Relaxed structures from a DFT study of these cases:
- a 2-atom In cluster on bare β-Si3N4(0001)
- a single In adatom on bare β-Si3N4(0001)
- a 3-atom In cluster on bare β-Si3N4(0001)
- a 4-atom In cluster on bare β-Si3N4(0001)
- a 5-atom In cluster on bare β-Si3N4(0001)
- a 6-atom In cluster on bare β-Si3N4(0001)

They can include metastable forms and reference structures, such as a clean host or a free molecule. Learned potentials proposed many of the starting structures, and made any amorphous part.

A slab (H18In6N60Si45, net moment 2 μB), relaxed in PBEsol with the first 60 atoms held:
129
Lattice="13.1581 0 0 -6.5791 11.3953 0 0 0 25.8" pbc="T T F"
H 10.907 0.976 2
H 6.859 1.36 2
H 1.971 1.461 2
H 4.328 4.775 2
H 0.28 5.159 2
H 8.55 5.26 2
H -2.251 8.573 2
H 6.859 8.957 2
H 1.971 9.058 2
H 4.547 1.866 2.36
H -0.658 2.726 2.36
H 9.269 3.005 2.36
H -2.032 5.664 2.36
H 5.922 6.525 2.36
H 2.69 6.803 2.36
H 4.547 9.463 2.36
H -0.657 10.323 2.36
H -3.889 10.601 2.36
N 8.772 0 3.197
Si 10.487 0.212 3.197
Si 7.731 1.379 3.197
Si 1.52 2.207 3.197
N -0.204 2.392 3.197
N 4.609 2.426 3.197
N 8.752 2.779 3.197
N 2.193 3.798 3.197
Si 3.908 4.011 3.197
Si 1.152 5.177 3.197
Si 8.099 6.006 3.197
N -1.97 6.225 3.197
N 6.376 6.19 3.197
N 2.173 6.577 3.197
N -4.386 7.597 3.197
Si -2.672 7.809 3.197
Si 7.731 8.975 3.197
Si 1.52 9.804 3.197
N -0.204 9.989 3.197
N 4.609 10.023 3.197
N -4.406 10.375 3.197
N 4.386 0 4.649
N 10.985 1.02 4.649
N 1.97 1.372 4.649
N 6.782 1.406 4.649
Si 5.059 1.591 4.649
Si -1.152 2.42 4.649
Si 9.251 3.586 4.649
N -2.193 3.798 4.649
N 4.406 4.818 4.649
N 0.203 5.205 4.649
N 8.549 5.171 4.649
Si -1.52 5.39 4.649
Si 5.427 6.218 4.649
Si 2.672 7.384 4.649
N 4.386 7.597 4.649
N -2.173 8.617 4.649
N 1.97 8.969 4.649
N 6.782 9.003 4.649
Si 5.059 9.188 4.649
Si -1.152 10.017 4.649
Si -3.908 11.183 4.649
Si 10.499 0.194 6.079
Si 7.731 1.396 6.117
Si 1.494 2.217 6.073
N -0.234 2.363 6.12
N 4.61 2.417 6.103
N 8.758 2.788 6.102
N 2.179 3.802 6.142
Si 3.907 4.012 6.107
Si 1.153 5.218 6.12
Si 8.082 6.002 6.107
N -1.962 6.22 6.093
N 6.357 6.188 6.115
N 2.175 6.619 6.125
N -4.388 7.607 6.136
Si -2.665 7.796 6.104
Si 7.738 8.989 6.076
Si 1.516 9.797 6.082
N -0.211 9.98 6.097
N 4.647 10.016 6.12
N -4.416 10.411 6.121
N 2.192 11.39 6.15
N 10.907 1.05 7.547
N 8.583 5.191 7.538
N 1.965 1.411 7.562
N 6.802 1.407 7.583
Si 5.067 1.607 7.582
Si -1.174 2.42 7.622
Si 9.243 3.586 7.585
N -2.192 3.814 7.631
N 4.372 4.818 7.562
N 0.21 5.192 7.567
Si -1.516 5.422 7.581
Si 5.428 6.216 7.619
N 4.394 7.604 7.63
N -2.182 8.587 7.567
N 1.996 9.013 7.566
N 6.811 8.968 7.56
Si -1.159 9.986 7.561
Si -3.921 11.207 7.621
N -2.192 11.389 7.629
Si 2.668 7.362 7.681
Si 5.066 9.194 7.655
Si 1.35 2.444 8.771
Si -5.157 8.976 8.762
Si 1.367 9.988 8.801
Si 3.82 11.385 8.779
N 4.546 2.39 9.008
N 8.796 2.787 9.029
Si 3.9 3.968 9.015
Si 8.112 5.957 9.044
N 6.417 6.14 9.024
N -1.98 6.184 9.037
N -0.253 10.044 9.023
Si 7.7 1.502 9.11
N -0.263 2.458 9.071
Si 1.159 5.312 9.072
N 2.179 6.606 9.087
Si -2.587 7.752 9.084
N 4.624 10.017 9.062
N -4.321 10.365 9.064
N -4.366 7.575 9.245
N 8.757 0.019 9.301
N 2.178 3.824 9.269
In -0.985 4.536 10.427
In -2.293 10.016 10.395
In 5.426 1.19 10.645
In 9.336 4.221 10.666
In 5.673 4.955 10.657
In 7.289 2.808 12.183

A slab (H18In6N60Si45, net moment 2 μB), relaxed in rev-vdW-DF2 with the first 60 atoms held:
129
Lattice="13.1581 0 0 -6.5791 11.3953 0 0 0 25.8" pbc="T T F"
H 10.907 0.976 2
H 6.859 1.36 2
H 1.971 1.461 2
H 4.328 4.775 2
H 0.28 5.159 2
H 8.55 5.26 2
H -2.251 8.573 2
H 6.859 8.957 2
H 1.971 9.058 2
H 4.547 1.866 2.36
H -0.658 2.726 2.36
H 9.269 3.005 2.36
H -2.032 5.664 2.36
H 5.922 6.525 2.36
H 2.69 6.803 2.36
H 4.547 9.463 2.36
H -0.657 10.323 2.36
H -3.889 10.601 2.36
N 8.772 0 3.197
Si 10.487 0.212 3.197
Si 7.731 1.379 3.197
Si 1.52 2.207 3.197
N -0.204 2.392 3.197
N 4.609 2.426 3.197
N 8.752 2.779 3.197
N 2.193 3.798 3.197
Si 3.908 4.011 3.197
Si 1.152 5.177 3.197
Si 8.099 6.006 3.197
N -1.97 6.225 3.197
N 6.376 6.19 3.197
N 2.173 6.577 3.197
N -4.386 7.597 3.197
Si -2.672 7.809 3.197
Si 7.731 8.975 3.197
Si 1.52 9.804 3.197
N -0.204 9.989 3.197
N 4.609 10.023 3.197
N -4.406 10.375 3.197
N 4.386 0 4.649
N 10.985 1.02 4.649
N 1.97 1.372 4.649
N 6.782 1.406 4.649
Si 5.059 1.591 4.649
Si -1.152 2.42 4.649
Si 9.251 3.586 4.649
N -2.193 3.798 4.649
N 4.406 4.818 4.649
N 0.203 5.205 4.649
N 8.549 5.171 4.649
Si -1.52 5.39 4.649
Si 5.427 6.218 4.649
Si 2.672 7.384 4.649
N 4.386 7.597 4.649
N -2.173 8.617 4.649
N 1.97 8.969 4.649
N 6.782 9.003 4.649
Si 5.059 9.188 4.649
Si -1.152 10.017 4.649
Si -3.908 11.183 4.649
Si 10.5 0.193 6.085
Si 7.731 1.399 6.123
Si 1.492 2.215 6.08
N -0.235 2.363 6.126
N 4.615 2.414 6.111
N 8.758 2.792 6.109
N 2.179 3.802 6.143
Si 3.909 4.009 6.109
Si 1.152 5.219 6.125
Si 8.081 5.999 6.115
N -1.959 6.216 6.103
N 6.356 6.188 6.117
N 2.174 6.621 6.131
N -4.386 7.604 6.139
Si -2.661 7.795 6.112
Si 7.74 8.99 6.081
Si 1.512 9.797 6.087
N -0.216 9.977 6.106
N 4.648 10.016 6.125
N -4.412 10.412 6.127
N 2.192 11.391 6.15
N 10.911 1.039 7.562
N 1.964 1.412 7.574
N 6.81 1.408 7.597
Si 5.075 1.609 7.598
Si -1.176 2.415 7.633
Si 9.239 3.587 7.599
N -2.193 3.811 7.63
N 4.374 4.814 7.567
N 0.217 5.201 7.584
N 8.559 5.189 7.562
Si -1.513 5.415 7.596
Si 5.424 6.216 7.617
N 4.392 7.607 7.629
N -2.184 8.58 7.585
N 1.989 9.016 7.577
N 6.816 8.971 7.568
Si -1.162 9.982 7.579
Si -3.92 11.207 7.634
N -2.19 11.392 7.641
Si 2.668 7.372 7.685
Si 5.075 9.195 7.661
Si 1.353 2.425 8.805
Si -5.176 8.983 8.797
Si 1.37 9.972 8.837
Si 3.838 11.389 8.816
N 4.561 2.395 9.031
Si 3.913 3.965 9.026
N 6.387 6.165 9.039
N -0.253 10.039 9.045
Si 7.708 1.505 9.131
N -0.264 2.458 9.087
N 8.808 2.786 9.05
Si 1.172 5.317 9.089
Si 8.078 5.951 9.074
N -1.987 6.168 9.058
N 2.198 6.612 9.105
Si -2.595 7.739 9.104
N 4.63 10.006 9.08
N -4.323 10.367 9.081
N 8.764 0.013 9.318
N 2.184 3.819 9.274
N 8.778 7.572 9.262
In -0.957 4.564 10.516
In -2.278 9.992 10.484
In 5.466 1.209 10.703
In 9.335 4.235 10.712
In 5.432 5.284 10.783
In 7.115 3.082 12.332
